| compound | symmetry | system | theory | ΔE_sub [eV] |
|---|---|---|---|---|
| C2NbTa | P4/mmm | point defect Hf_{Nb}, 1 out of 8 | DFT (PBEsol) | -0.93 |